DFT results

Within r2SCAN, calcium platinum silicide (Ca₃Pt₂Si₄) (#12) is found to have an electronic DOS at the Fermi energy of 0.26 per eV per atom.
Ca2La3Pd4 (P21/c) was studied in r2SCAN, where its electronic DOS at the Fermi energy equals 0.64 per eV per atom.